Relaxed structures from a DFT study of Ag on Mg's site in MgO (Fm-3m)

They can include metastable forms and reference structures, such as a clean host or a free molecule. Learned potentials proposed many of the starting structures, and made any amorphous part.

A periodic cell (AgMg79O80, charge +1, net moment 2 μB), relaxed in HSE06:
160
Lattice="4.2038 8.4076 -8.4076 8.4076 8.4076 4.2038 8.4076 -8.4076 4.2038" pbc="T T T"
Mg 4.204 6.276 -6.278
O 6.298 6.313 -6.315
Mg 6.334 8.408 -6.278
O 8.405 2.1 -4.206
Mg 10.481 2.131 -4.205
O 2.102 4.204 -4.205
Mg 4.203 4.199 -4.199
O 6.303 4.206 -4.206
Mg 8.402 4.209 -4.206
O 10.512 4.207 -4.206
O 4.204 6.308 -4.202
Mg 6.307 6.303 -4.2
O 8.405 6.307 -4.208
Mg 10.507 6.312 -4.206
O 6.302 8.408 -4.203
Mg 8.412 8.408 -4.202
O 10.509 8.408 -4.206
O 8.405 10.509 -4.208
Mg 10.507 10.503 -4.206
O 10.512 12.608 -4.206
Mg 6.306 0 -2.103
O 8.406 0 -2.107
Mg 10.482 0 -2.075
O 12.612 0 -2.059
O 2.094 2.095 -2.095
Mg 4.209 2.104 -2.104
O 6.306 2.102 -2.103
Mg 8.403 2.104 -2.102
O 10.518 2.095 -2.111
Mg 12.611 2.131 -2.074
O 14.706 2.095 -2.111
O 4.203 4.202 -2.1
Mg 6.306 4.204 -2.103
O 8.41 4.202 -2.106
Mg 10.508 4.21 -2.102
O 12.611 4.207 -2.105
Mg 14.715 4.21 -2.101
O 6.306 6.306 -2.103
Mg 8.408 6.302 -2.109
O 10.509 6.307 -2.104
Mg 12.611 6.312 -2.1
O 14.712 6.307 -2.102
Mg 6.306 8.408 -2.103
O 8.408 8.408 -2.11
Mg 10.514 8.408 -2.109
O 12.611 8.408 -2.102
Mg 14.708 8.408 -2.107
O 16.813 8.408 -2.1
Mg 8.408 10.514 -2.109
O 10.509 10.509 -2.104
Mg 12.611 10.503 -2.1
O 14.712 10.509 -2.102
Mg 10.508 12.605 -2.102
O 12.611 12.608 -2.105
Mg 14.715 12.605 -2.101
Mg 6.312 -2.106 -0.001
O 8.412 -2.101 -0.004
Mg 10.508 -2.104 0.005
Ag 0 0 -0.001
O 2.146 0 -0.001
Mg 4.253 0 0
O 6.314 0 -0.001
Mg 8.405 0 0.003
O 10.513 0 0.001
Mg 12.61 0 0.047
Mg 2.131 2.131 -0.001
O 4.207 2.1 0
Mg 6.312 2.106 -0.001
O 8.412 2.101 -0.004
Mg 10.508 2.104 0.005
O 12.611 2.1 0.002
Mg 14.714 2.104 0.004
Mg 4.21 4.209 0
O 6.309 4.206 0
Mg 8.409 4.199 -0.007
O 10.51 4.204 -0.001
Mg 12.611 4.209 0.005
O 14.711 4.202 -0.003
Mg 16.81 4.199 -0.002
Mg 6.306 6.303 -0.006
O 8.409 6.308 -0.004
Mg 10.512 6.304 -0.007
O 12.608 6.307 0.002
Mg 14.708 6.302 -0.001
O 16.813 6.308 -0.002
Mg 18.889 6.276 -0.001
Mg 8.41 8.408 -0.049
O 10.507 8.408 -0.003
Mg 12.615 8.408 -0.005
O 14.706 8.408 -0.001
Mg 16.767 8.408 -0.002
O 18.874 8.408 -0.001
Mg 10.512 10.512 -0.007
O 12.608 10.509 0.002
Mg 14.708 10.514 -0.001
O 4.204 -4.204 2.101
Mg 6.305 -4.198 2.099
O 8.409 -4.2 2.103
Mg 10.512 -4.198 2.1
Mg 4.21 -2.104 2.103
O 6.308 -2.101 2.1
Mg 8.409 -2.096 2.098
O 10.511 -2.101 2.102
Mg 12.612 -2.106 2.107
O 4.206 0 2.098
Mg 6.312 0 2.105
O 8.409 0 2.1
Mg 10.506 0 2.107
O 12.612 0 2.108
Mg 4.21 2.104 2.103
O 6.308 2.101 2.1
Mg 8.409 2.096 2.098
O 10.511 2.101 2.102
Mg 12.612 2.106 2.107
O 14.714 2.102 2.101
O 4.204 4.204 2.101
Mg 6.305 4.198 2.099
O 8.409 4.2 2.103
Mg 10.512 4.198 2.1
O 12.61 4.206 2.104
Mg 14.714 4.204 2.101
O 16.817 4.206 2.098
O 6.314 6.313 2.109
Mg 8.408 6.276 2.072
O 10.502 6.313 2.109
Mg 12.617 6.303 2.1
O 14.714 6.306 2.101
Mg 16.811 6.303 2.101
O 18.926 6.313 2.093
O 8.408 8.408 2.057
Mg 10.538 8.408 2.073
O 12.613 8.408 2.105
O 8.408 -6.261 4.203
Mg 8.408 -4.154 4.203
O 10.508 -4.2 4.204
O 8.408 -2.094 4.203
Mg 10.513 -2.096 4.204
O 12.615 -2.101 4.206
Mg 8.408 0 4.203
O 10.511 0 4.204
Mg 12.608 0 4.2
O 14.718 0 4.201
O 8.408 2.094 4.203
Mg 10.513 2.096 4.204
O 12.615 2.101 4.206
Mg 14.713 2.104 4.198
O 16.816 2.1 4.2
Mg 8.408 4.154 4.203
O 10.508 4.2 4.204
Mg 12.618 4.199 4.204
O 14.717 4.202 4.204
Mg 16.817 4.209 4.197
O 8.408 6.261 4.203
Mg 10.539 6.276 4.203
O 12.615 6.308 4.204
Mg 12.606 -2.104 6.303
Mg 14.686 0 6.276
Mg 12.606 2.104 6.303
O 14.722 2.095 6.313
Mg 16.816 2.131 6.276

A periodic cell (AgMg79O80, net moment 1 μB), relaxed in HSE06:
160
Lattice="4.2038 8.4076 -8.4076 8.4076 8.4076 4.2038 8.4076 -8.4076 4.2038" pbc="T T T"
Mg 4.192 6.268 -6.307
O 6.306 6.3 -6.307
Mg 6.332 8.407 -6.306
O 8.414 2.104 -4.198
Mg 10.509 2.14 -4.193
O 12.605 2.104 -4.198
Mg 4.203 4.19 -4.205
O 6.306 4.204 -4.205
Mg 8.408 4.217 -4.204
O 10.51 4.238 -4.224
O 4.197 6.303 -4.211
Mg 6.302 6.305 -4.209
O 8.405 6.314 -4.209
Mg 10.51 6.317 -4.215
O 6.306 8.407 -4.204
Mg 8.406 8.407 -4.205
O 10.509 8.407 -4.209
O 8.405 10.5 -4.209
Mg 10.51 10.497 -4.215
O 10.51 12.577 -4.224
O 12.605 14.711 -4.198
O 8.335 0 -2.103
Ag 10.509 0 -2.103
O 12.683 0 -2.102
O 2.099 2.095 -2.093
Mg 4.202 2.104 -2.1
O 6.305 2.107 -2.102
Mg 8.419 2.139 -2.103
Mg 12.6 2.139 -2.103
O 14.714 2.107 -2.103
O 10.509 2.311 -2.103
O 4.204 4.203 -2.102
Mg 6.302 4.211 -2.104
O 8.388 4.238 -2.103
O 12.63 4.238 -2.103
Mg 14.717 4.211 -2.102
Mg 10.509 4.276 -2.103
O 6.296 6.312 -2.105
Mg 8.397 6.317 -2.104
O 10.509 6.327 -2.103
Mg 12.622 6.317 -2.102
O 14.723 6.312 -2.1
O 8.403 8.407 -2.102
Mg 10.509 8.407 -2.103
O 12.616 8.407 -2.103
Mg 14.718 8.407 -2.103
Mg 8.397 10.497 -2.104
O 10.509 10.488 -2.103
Mg 12.622 10.497 -2.102
O 14.723 10.503 -2.1
Mg 10.509 12.539 -2.103
O 12.63 12.577 -2.103
Mg 14.717 12.604 -2.102
O 18.917 8.407 -0.071
Mg 6.307 -2.104 -0.006
O 8.414 -2.104 -0.008
Mg 10.509 -2.14 -0.013
O 2.105 0 0.001
Mg 4.204 0 -0.001
O 6.303 0 -0.002
Mg 8.397 0 0.008
Mg 12.621 0 0.009
Mg 2.1 2.104 0.004
O 4.204 2.102 -0.001
Mg 6.307 2.104 -0.006
O 8.414 2.104 -0.008
Mg 10.509 2.14 -0.013
O 12.604 2.104 -0.007
Mg 14.71 2.102 -0.005
Mg 4.204 4.204 -0.001
O 6.305 4.204 -0.001
Mg 8.408 4.217 -0.001
O 10.509 4.238 0.018
Mg 12.611 4.217 -0.001
O 14.713 4.204 -0.001
Mg 16.816 4.19 0
Mg 6.303 6.303 -0.002
O 8.403 6.314 0.002
Mg 10.508 6.317 0.01
O 12.614 6.314 0.004
Mg 14.716 6.305 0.004
O 16.822 6.303 0.006
Mg 18.917 6.267 0.011
Mg 8.407 8.407 0
O 10.51 8.407 0.004
Mg 12.612 8.407 0
O 14.713 8.407 -0.002
Mg 16.806 8.407 -0.01
Mg 10.508 10.497 0.01
O 12.614 10.5 0.004
Mg 14.716 10.51 0.004
O 10.509 12.577 0.018
O 10.509 0 0.069
O 4.204 -4.203 2.101
Mg 6.307 -4.197 2.097
O 8.408 -4.204 2.101
Mg 10.508 -4.211 2.105
Mg 4.205 -2.104 2.098
O 6.308 -2.096 2.091
Mg 8.412 -2.103 2.098
O 10.51 -2.108 2.102
Mg 12.606 -2.104 2.1
O 4.205 0 2.099
Mg 6.305 0 2.096
O 8.407 0 2.101
Mg 10.509 0 2.127
O 12.61 0 2.104
Mg 14.708 0 2.102
Mg 4.205 2.104 2.098
O 6.308 2.095 2.091
Mg 8.412 2.102 2.098
O 10.51 2.107 2.102
Mg 12.606 2.103 2.1
O 14.703 2.095 2.099
O 4.204 4.203 2.101
Mg 6.307 4.196 2.097
O 8.408 4.204 2.101
Mg 10.508 4.211 2.105
O 12.611 4.204 2.102
Mg 14.71 4.196 2.1
O 16.796 4.169 2.101
O 18.917 6.096 2.101
O 6.305 6.3 2.101
Mg 8.403 6.305 2.105
O 10.507 6.312 2.111
Mg 12.61 6.303 2.104
O 14.712 6.3 2.101
Mg 16.826 6.268 2.101
O 8.408 8.407 2.101
Mg 10.51 8.407 2.106
O 12.61 8.407 2.103
Mg 14.687 8.407 2.101
Mg 8.407 -4.191 4.203
O 10.51 -4.203 4.203
O 8.412 -2.093 4.2
Mg 10.512 -2.104 4.204
O 12.611 -2.102 4.203
Mg 8.408 0 4.202
O 10.512 0 4.204
Mg 12.611 0 4.203
O 14.711 0 4.201
O 8.412 2.093 4.2
Mg 10.512 2.104 4.204
O 12.611 2.102 4.203
Mg 14.71 2.104 4.202
O 16.811 2.093 4.206
Mg 8.407 4.19 4.203
O 10.51 4.203 4.203
Mg 12.611 4.203 4.203
O 14.713 4.203 4.203
Mg 16.815 4.19 4.202
Mg 10.508 6.303 4.208
O 12.611 6.305 4.203
Mg 8.418 8.407 4.194
Mg 12.617 -2.104 6.306
O 12.613 0 6.302
Mg 14.714 0 6.279
Mg 12.617 2.103 6.306
O 14.713 2.107 6.304
Mg 16.811 2.102 6.308
